Computed values

Task: estimate the LAK + Boltzmann transport with a constant mean free path result for CaPd2Ge2 (I4/mmm) (r2SCAN structure) (remark: the same calculation in r2SCAN missed its lab check).
Answer: apparent carrier density from the size of the mean Hall coefficient at 295 K 10.1 ×10²² cm⁻³ and Hall mobility at 295 K per nm of mean free path 0.556 cm²/(V s)

Q: What does LAK + Boltzmann transport with a constant mean free path give for the yttrium gold silicide YAu2Si2 (I4/mmm) (r2SCAN structure) (remark: the same calculation in r2SCAN missed its lab check)?
A: The apparent carrier density from the size of the mean Hall coefficient at 295 K is 1.67 ×10²² cm⁻³ and the Hall mobility at 295 K per nm of mean free path is 2.12 cm²/(V s).

Task: estimate the r²SCAN + spin-orbit coupling + Boltzmann transport with a constant mean free path result for LaMgCu2 (P63/mmc) (r2SCAN structure) (remark: the same calculation in r2SCAN missed its lab check; so anisotropic that a polycrystal's value can lie far from the mean).
Answer: apparent carrier density from the size of the mean Hall coefficient at 295 K 3.78 ×10²² cm⁻³ and Hall mobility at 295 K per nm of mean free path 1.26 cm²/(V s)

Task: estimate the HSE06 + Boltzmann transport with a constant mean free path result for the lutetium germanide Lu3Ge4 (Cmcm) (r2SCAN structure, axes a < b < c) (remark: the same calculation in r2SCAN missed its lab check).
Answer: apparent carrier density from the size of the mean Hall coefficient at 295 K 1.02 ×10²² cm⁻³ and Hall mobility at 295 K per nm of mean free path 2.28 cm²/(V s)

Task: estimate the PBEsol + Boltzmann transport with a constant mean free path result for divanadium phosphide (Pnma) (r2SCAN structure, axes b < a < c) (remark: the same calculation in r2SCAN missed its lab check).
Answer: apparent carrier density from the size of the mean Hall coefficient at 295 K 7.82 ×10²² cm⁻³ and Hall mobility at 295 K per nm of mean free path 0.675 cm²/(V s)

Q: What does LAK + Boltzmann transport with a constant mean free path give for LiCaSn (P-6m2) (r2SCAN structure) (remark: the same calculation in r2SCAN missed its lab check)?
A: The apparent carrier density from the size of the mean Hall coefficient at 295 K is 0.417 ×10²² cm⁻³ and the Hall mobility at 295 K per nm of mean free path is 4.30 cm²/(V s).

Task: estimate the PBEsol + Boltzmann transport with a constant mean free path result for the Hf-Rh compound HfRh3 (Pm-3m) (r2SCAN structure) (remark: the same calculation in r2SCAN missed its lab check).
Answer: apparent carrier density from the size of the mean Hall coefficient at 295 K 4.57 ×10²² cm⁻³ and Hall mobility at 295 K per nm of mean free path 1.90 cm²/(V s)

Q: What does HSE06 + Boltzmann transport with a constant mean free path give for the Ca-Hg compound Ca5Hg3 (I4/mcm) (r2SCAN structure) (remark: the same calculation in r2SCAN missed its lab check)?
A: The apparent carrier density from the size of the mean Hall coefficient at 295 K is 1.85 ×10²² cm⁻³ and the Hall mobility at 295 K per nm of mean free path is 1.56 cm²/(V s).

Q: What does r²SCAN + spin-orbit coupling + Boltzmann transport with a constant mean free path give for the mercury tantalum sulfide HgTaS2 (R-3m) (r2SCAN structure) (remark: the same calculation in r2SCAN missed its lab check; without dispersion, so weakly bound layers or chains may lie too far apart; the lattice has imaginary phonons at 295 K in one or more functionals; so anisotropic that a polycrystal's value can lie far from the mean)?
A: The apparent carrier density from the size of the mean Hall coefficient at 295 K is 2.27 ×10²² cm⁻³ and the Hall mobility at 295 K per nm of mean free path is 1.40 cm²/(V s).

Q: What does PBEsol + Boltzmann transport with a constant mean free path give for the La-Rh-In compound LaRhIn2 (Cmcm) (r2SCAN structure, axes a < c < b) (remark: the same calculation in r2SCAN missed its lab check)?
A: The apparent carrier density from the size of the mean Hall coefficient at 295 K is 3.86 ×10²² cm⁻³ and the Hall mobility at 295 K per nm of mean free path is 0.837 cm²/(V s).

Q: What does HSE06 + Boltzmann transport with a constant mean free path give for Zr5Sn3C (P63/mcm) (r2SCAN structure) (remark: the same calculation in r2SCAN missed its lab check; so anisotropic that a polycrystal's value can lie far from the mean)?
A: The apparent carrier density from the size of the mean Hall coefficient at 295 K is 1.56 ×10²² cm⁻³ and the Hall mobility at 295 K per nm of mean free path is 1.74 cm²/(V s).

Q: What does HSE06 + Boltzmann transport with a constant mean free path give for the scandium palladium silicide Sc5Pd4Si6 (Immm) (r2SCAN structure, axes a < b < c) (remark: the same calculation in r2SCAN missed its lab check; so anisotropic that a polycrystal's value can lie far from the mean)?
A: The apparent carrier density from the size of the mean Hall coefficient at 295 K is 1.25 ×10²² cm⁻³ and the Hall mobility at 295 K per nm of mean free path is 1.30 cm²/(V s).

Q: What does r²SCAN + spin-orbit coupling + Boltzmann transport with a constant mean free path give for the strontium platinum germanide SrPtGe (P213) (r2SCAN structure) (remark: the same calculation in r2SCAN missed its lab check)?
A: The apparent carrier density from the size of the mean Hall coefficient at 295 K is 0.570 ×10²² cm⁻³ and the Hall mobility at 295 K per nm of mean free path is 2.57 cm²/(V s).

Q: What does r²SCAN + spin-orbit coupling + Boltzmann transport with a constant mean free path give for the hafnium rhodium germanide HfRhGe (P-62m) (r2SCAN structure) (remark: the same calculation in r2SCAN missed its lab check)?
A: The apparent carrier density from the size of the mean Hall coefficient at 295 K is 1.64 ×10²² cm⁻³ and the Hall mobility at 295 K per nm of mean free path is 1.96 cm²/(V s).

Q: What does r²SCAN + Boltzmann transport with a constant mean free path give for the niobium palladium silicide NbPdSi (Pnma) (r2SCAN structure, axes b < a < c) (remark: this method missed its lab check; the bands' parts of the mean Hall coefficient nearly cancel, so unequal scattering could change even its sign)?
A: The apparent carrier density from the size of the mean Hall coefficient at 295 K is 2.15 ×10²² cm⁻³ and the Hall mobility at 295 K per nm of mean free path is 1.55 cm²/(V s).

Q: What does HSE06 + Boltzmann transport with a constant mean free path give for beta-nickel hydride (r2SCAN structure) (remark: the same calculation in r2SCAN missed its lab check)?
A: The apparent carrier density from the size of the mean Hall coefficient at 295 K is 29.1 ×10²² cm⁻³ and the Hall mobility at 295 K per nm of mean free path is 0.302 cm²/(V s).

Q: What does r²SCAN + Boltzmann transport with a constant mean free path give for Zr2SnC MAX phase (P63/mmc) (r2SCAN structure) (remark: this method missed its lab check)?
A: The apparent carrier density from the size of the mean Hall coefficient at 295 K is 3.57 ×10²² cm⁻³ and the Hall mobility at 295 K per nm of mean free path is 1.19 cm²/(V s).

Q: What does HSE06 + Boltzmann transport with a constant mean free path give for the lanthanum ruthenium silicide LaRuSi2 (P21/m) (r2SCAN structure, axes b < a < c) (remark: the same calculation in r2SCAN missed its lab check)?
A: The apparent carrier density from the size of the mean Hall coefficient at 295 K is 2.92 ×10²² cm⁻³ and the Hall mobility at 295 K per nm of mean free path is 1.03 cm²/(V s).

Task: estimate the PBEsol + Boltzmann transport with a constant mean free path result for the molybdenum nickel phosphide Mo2Ni6P3 (Pmmn) (r2SCAN structure, axes a < c < b) (remark: the same calculation in r2SCAN missed its lab check).
Answer: apparent carrier density from the size of the mean Hall coefficient at 295 K 1.28 ×10²² cm⁻³ and Hall mobility at 295 K per nm of mean free path 2.25 cm²/(V s)

Q: What does r²SCAN + Boltzmann transport with a constant mean free path give for the Nb-Be compound NbBe3 (R-3m) (r2SCAN structure) (remark: this method missed its lab check)?
A: The apparent carrier density from the size of the mean Hall coefficient at 295 K is 1.49 ×10²² cm⁻³ and the Hall mobility at 295 K per nm of mean free path is 2.19 cm²/(V s).

Task: estimate the r²SCAN + spin-orbit coupling + Boltzmann transport with a constant mean free path result for the Ta-Ga compound Ta6Ga5 (P63/mmc) (r2SCAN structure) (remark: the same calculation in r2SCAN missed its lab check).
Answer: apparent carrier density from the size of the mean Hall coefficient at 295 K 0.965 ×10²² cm⁻³ and Hall mobility at 295 K per nm of mean free path 2.83 cm²/(V s)

Q: What does HSE06 + Boltzmann transport with a constant mean free path give for Lu2Ni3Si5 (Ibam) (r2SCAN structure, axes c < a < b) (remark: the same calculation in r2SCAN missed its lab check)?
A: The apparent carrier density from the size of the mean Hall coefficient at 295 K is 0.721 ×10²² cm⁻³ and the Hall mobility at 295 K per nm of mean free path is 3.77 cm²/(V s).

Task: estimate the LAK + Boltzmann transport with a constant mean free path result for the scandium nickel silicide Sc3Ni4Si4 (Immm) (r2SCAN structure, axes a < b < c) (remark: the same calculation in r2SCAN missed its lab check).
Answer: apparent carrier density from the size of the mean Hall coefficient at 295 K 2.27 ×10²² cm⁻³ and Hall mobility at 295 K per nm of mean free path 1.20 cm²/(V s)

Q: What does PBEsol + Boltzmann transport with a constant mean free path give for gallium (Cmcm) (r2SCAN structure, axes a < c < b) (remark: the same calculation in r2SCAN missed its lab check; the lattice has imaginary phonons at 295 K in one or more functionals; the mean Hall coefficient's sign depends on the scattering that is assumed)?
A: The apparent carrier density from the size of the mean Hall coefficient at 295 K is 54.7 ×10²² cm⁻³ and the Hall mobility at 295 K per nm of mean free path is 0.168 cm²/(V s).